DFT (r2SCAN) run on (0001)-oriented trigonal calcium gallium silicide CaGa2Si2 surface in P-3m1, No. 164 finished: work function = 4.76 eV
DFT (r2SCAN) run on Sc3Ag2Zn2 in Immm, (110) surface finished: work function = 3.70 eV
DFT (r2SCAN) run on Hf6(CN2)C2N3 in P-3m1, (01-14) surface finished: work function = 2.41 eV
DFT (r2SCAN) run on (10-12)-oriented trigonal hafnium zirconium carbide HfZr2C3 surface in P-3m1, No. 164 finished: work function = 4.08 eV
DFT (r2SCAN) run on (111)-oriented C49-titanium disilicide surface finished: work function = 4.32 eV [lab value: TiSi2 (Fddd): work function 4 eV (approximate mid-value of reported values)]
DFT (r2SCAN) run on (10-11)-oriented Sc2PbC MAX phase surface finished: work function = 3.64 eV
DFT (r2SCAN) run on (110)-oriented tetragonal intermetallic Ni5Pt4 surface in I4/mmm, No. 139 finished: work function = 5.32 eV
r2SCAN+rVV10 run on Cs2Au in P63/mmc, (11-20) surface finished: work function = 1.93 eV
DFT (r2SCAN) run on (010)-oriented orthorhombic intermetallic Os2GaAl3 surface in Amm2, No. 38 finished: work function = 4.59 eV
DFT (r2SCAN) run on (121)-oriented tetragonal intermetallic LiPd4 surface in I4/m, No. 87 finished: work function = 4.76 eV
DFT (r2SCAN) run on (110)-oriented tetragonal intermetallic NbAg surface in P4/nmm, No. 129 finished: work function = 4.48 eV
DFT (r2SCAN) run on (0001)-oriented hexagonal tantalum technetium sulfide Ta3TcS6 surface in P6_322, No. 182 finished: work function = 3.83 eV
DFT (r2SCAN) run on (001)-oriented low-temperature LaIr2Si2 surface, alternative slab cut finished: work function = 2.27 eV
DFT (r2SCAN) run on (0001)-oriented rhombohedral nickel tin telluride Ni2Sn4Te surface in R-3m, No. 166, spin polarization neglected finished: work function = 4.42 eV
DFT (r2SCAN) run on (001)-oriented orthorhombic La3CBi surface in Pnma, No. 62 finished: work function = 2.57 eV
DFT (r2SCAN) run on (01-15)-oriented rhombohedral copper silicide Cu3Si2 surface in R-3m, No. 166 finished: work function = 4.56 eV
DFT (r2SCAN) run on (10-10)-oriented Hf2GeC MAX phase surface finished: work function = 3.81 eV
DFT (r2SCAN) run on Y2MgCu2 in P4/mbm, (210) surface finished: work function = 3.30 eV
DFT (r2SCAN) run on (101)-oriented orthorhombic cobalt nickel boride CoNi2B surface in Pnma, No. 62 finished: work function = 4.59 eV
DFT (r2SCAN) run on (201)-oriented cubic rhodium monosilicide surface in P2_13, No. 198 finished: work function = 4.88 eV
DFT (r2SCAN) run on (110)-oriented orthorhombic intermetallic Sc2Fe3Co surface in Cmcm, No. 63 finished: work function = 3.46 eV
r2SCAN+rVV10 run on (015)-oriented orthorhombic nickel thorium nitride NiTh2N3 surface in Immm, No. 71 finished: work function = 2.64 eV
DFT (r2SCAN) run on (0001)-oriented hexagonal iridium tin antimonide Ir2Sn2Sb surface in P6_3/mmc, No. 194 finished: work function = 3.95 eV
DFT (r2SCAN) run on FeAl3 in P42/mnm, (111) surface, no spin finished: work function = 4.24 eV
DFT (r2SCAN) run on Mg3Ni2 in P4132, (110) surface, no spin finished: work function = 3.54 eV
DFT (r2SCAN) run on AuGaAl in F-43m, (100) surface finished: work function = 4.60 eV
DFT (r2SCAN) run on (112)-oriented tetragonal intermetallic Zr3In surface in I4/mmm, No. 139 finished: work function = 4.11 eV
DFT (r2SCAN) run on (021)-oriented orthorhombic intermetallic CaIrZn surface in Cmcm, No. 63 finished: work function = 3.09 eV
DFT (r2SCAN) run on (0001)-oriented hexagonal titanium lead carbide Ti3PbC2 surface in P6_3/mmc, No. 194 finished: work function = 4.64 eV
DFT (r2SCAN) run on (041)-oriented orthorhombic intermetallic Pr2PdSn6 surface in Cmmm, No. 65 finished: work function = 3.82 eV
DFT (r2SCAN) run on (001)-oriented tetragonal W5B2S surface in I4/mcm, No. 140 finished: work function = 4.74 eV
DFT (r2SCAN) run on (130)-oriented orthorhombic Ti6SiN4 surface in Cmcm, No. 63 finished: work function = 3.51 eV